First-principles data

| crystal | symmetry | system | theory | remark | result | experiment |
|---|---|---|---|---|---|---|
| orthorhombic SnGeS2 | Pmc21, orthorhombic | 2D form, 3-layer slab | HSE06@PBE | doubtful | ionisation energy 4.40 eV | - |
| hexagonal tungsten carbide | P-6m2, hexagonal | (11-20) slab, 7.3-Å-thick slab | PET-MAD-S 1.6 (machine-learned potential) | - | specific surface energy 4.00 J/m^2 | WC (P-6m2): mean surface energy 2.8 J/m² |
| hexagonal AlN (aluminum nitride) | P-6m2, hexagonal | - | rVV10 | - | bulk modulus 91 GPa | AlN (wurtzite, P63mc): bulk modulus 210 GPa (300 K) |
| B2 nickel monoaluminide | Pm-3m, cubic | (110) slab, 14.2-Å-thick slab | PW91 | doubtful: it includes the strain energy of another functional's geometry | specific surface energy 1.48 J/m^2 | - |
| orthorhombic gallium aluminum phosphide GaAl2P3 | C222, orthorhombic | Ge-on-Al substitution (site 1 of 3), 1 out of 8 | PBEsol | - | length of lattice vector a 5.502 angstrom; length of lattice vector b 16.19 angstrom; c-axis lattice parameter 5.486 angstrom; average nearest-neighbor distance at the 4-coordinate dopant site 2.387 angstrom; relative variation of the volume per atom 0.022 % | - |
| hexagonal Mn-Co compound MnCo | P-6m2, hexagonal | (11-20) slab, 8.5-Å-thick slab | PBEsol | doubtful | WF 4.49 eV | - |
| rhombohedral NaBiSeTe | R3m, rhombohedral | (11-20) slab, 8.7-Å-thick slab | HSE06 | - | calculated bandgap energy 2.00 eV | - |
| rhombohedral Mo2N (dimolybdenum nitride) | R-3m, rhombohedral | (11-20) slab, 7.3-Å-thick slab | PBE | - | WF 4.10 eV | Mo2N (phase not stated): work function 5.33 eV |
| orthorhombic La-Au compound LaAu | Cmcm, orthorhombic | - | PBEsol | - | E_f -0.79 eV per atom | - |
| monoclinic W3S4Se2 | Cm, monoclinic | 2D form, layer count 1 | LDA | doubtful | ionisation energy 5.59 eV | - |
| 3C-SiC | F-43m | Ga substituting for Si, 1 in 16 | LDA | - | calculated largest eigenvalue gap in the neighborhood of the Fermi level 1.356 eV; calculated E_gap (HOMO-LUMO) 0.000 eV | undoped SiC (3C, F-43m): band gap 2.4 eV (indirect) |
| cubic C (carbon) | Fd-3m, cubic | B at a substitutional site, 1 out of 32 | r2SCAN+D3(BJ) | doubtful: it includes the strain energy of another functional's geometry | energy of substitution 1.13 eV | - |
| zinc-blende SiGe | - | (110) slab, H-terminated 6.0 Å slab | HSE06 | - | ionisation energy 5.16 eV | - |
| Ag (silver) | - | (111) slab, 11.7-Å-thick slab | PBE | doubtful: it includes the strain energy of another functional's geometry | specific surface energy 0.68 J/m^2 | Ag (Fm-3m): mean surface energy 1.13 J/m² (solid-vapor interface) |
| monoclinic indium gallium sulfide InGaS3 | Cc, monoclinic | (010) slab, 13.3-Å-thick slab | rSCAN | doubtful: it includes the strain energy of another functional's geometry | specific surface energy 0.53 J/m^2 | - |
| monoclinic Ti2SiGe | C2/m, monoclinic | (100) slab, 8.7-Å-thick slab | WC | - | N(E) within ~0.2 eV of EF 0.751 states/eV per atom | - |